formula, functional, "C–H distance in the transition state, breaking bond [Å]", magnitude of the imaginary frequency at the transition state in the rigid-slab approximation [cm⁻¹], "Q_ads^TS (Bader, net) [e]", zero-point vibrational energy correction to the forward reaction barrier [eV]
dissociation of adsorbed cyclo[C(C(C)(CH₃))CHCHC(CH)CHCH] into cyclo[C(C(C)(CH₃))CHCHC(C)CHCH]* and H* on Ru(101̄1), rev-vdW-DF2, 1.58, 835, -1.36, -0.18